{"compound": "O-site C near the a-SiO2/a-InGaZnO4 interface", "system": "2.2 angstroms inside the InGaZnO4 (amorphous) from interface 2", "method": "HSE06", "remark": "one site in one model; a metastable level; includes a wider rearrangement of the stack; an unsure charge correction; this method missed its lab check", "thermodynamic transition level ε(+3/+2) relative to the valence band maximum of amorphous InGaZnO4 [eV]": 1.16}